Computed values

Within PBEsol, Hf2P2TeSe (space group Imm2) is found to have a B_0 of 114 GPa.